Simulation summary

1. TlK4CuO2S [P4/mmm]: DFT-r2SCAN ΔEf -1.05 eV/atom
2. KAgAsCl6 [C2]: r2SCAN+SOC ΔEf -1.00 eV/atom
3. In4BAs3Sb2 [Cm]: mBEEF (remark: doubtful: it includes the strain energy of another functional's geometry) ΔEf -0.10 eV/atom
4. Hf5Ni [P4/mmm]: MACE-MPA-0 (machine-learned potential) ΔEf -0.12 eV/atom